[rigid-ion Morse (force field)] ZnGeO3 (No. 8): average volume per atom = 10.8 A^3/atom